rev-vdW-DF2 predicts that WO2(C2H4)Cl on W(110) (remark: some starts fell apart, so it may be short-lived) has a shortest W-W bond length at the adsorbate/surface interface of 2.48 angstrom, a shortest interfacial C–W bond, adsorbate C to surface W of 2.24 angstrom, a shortest interfacial H–W bond, adsorbate H to surface W of 2.10 angstrom, a shortest interfacial O–W bond, adsorbate O to surface W of 2.09 angstrom, a W-C bond length of the adsorbed species of 2.29 angstrom and a W-H bond length of the adsorbed species of 2.00 angstrom.